Simulation summary

r2SCAN+rVV10 run on In2CuAsTe2 (I-4m2), (116) surface plane, Te termination above CuIn2As, from the bulk band edges finished: E_vac − E_CBM = 4.6 eV
r²SCAN run on Cu0.25Zn0.75WO4 (P2/c), substitutionally disordered alloy finished: average magnitude of the local Cu spin moment (atomic spheres) = 0.70 Bohr magnetons